When Ge4S2SeTe (Pm) (-1% uniaxial strain along [100]) is calculated with rev-vdW-DF2, the theoretical VBM–CBM gap is 0.60 eV.
As measured, In2O3 (R-3c) has an optical gap of 3.7 eV (corundum (α)). When corundum-type In$_2$O$_3$ is calculated with PBE0@PBE, the theoretical VBM–CBM gap is 3.41 eV.